First-principles data

## rhombohedral Ge$_{7}$Si$_{2}$C (R3m, #160), pressurized to 6 GPa
r²SCAN results
change in cell volume: -6.014 %